DFT results

| Crystal | System | Theory | Remark | Sole stable charge state within the Si$_{0.5}$Ge$_{0.5}$ band gap [e] |
|---|---|---|---|---|
| Si dangling bond (backed by one Ge, one O and one Si) with added H near the interface of SiO2 on Si0.5Ge0.5(001) strained to Si | at a depth of 0.7 Å in the Si$_{0.5}$Ge$_{0.5}$ from interface 2 | HISS | one site in one model; shallow levels aren't counted; a lower structure may be missing | 0.00 |